formula  case  functional  remark  quadrupole coupling C_Q of ¹¹⁵In [MHz]  field-gradient asymmetry η
a-In-Zn-O (cation ratio In:Zn = 2:1)  In atom (bonded to 6 O; 3.60 Å from the defect) at interstitial H (charge -1; as H on metal; nearest metals In at 1.8 Å, In at 1.9 Å, Zn at 2.9 Å, In at 3.0 Å and In at 3.2 Å)  r2SCAN meta-GGA  such values missed their lab check, which had only other elements; a learned potential made the glass; usually not the lowest form at this charge  108  0.87
amorphous In-Ga oxide (In:Ga = 2:1)  In atom (bonded to 6 O; to 5 O without the defect; 3.93 Å from the defect) at interstitial H (charge -1; as H on metal; nearest metals In at 1.8 Å, In at 2.0 Å, Ga at 2.7 Å, In at 3.5 Å and In at 3.6 Å)  r2SCAN meta-GGA  such values missed their lab check, which had only other elements; a learned potential made the glass; usually not the lowest form at this charge; includes a lasting rearrangement of the glass  93  0.21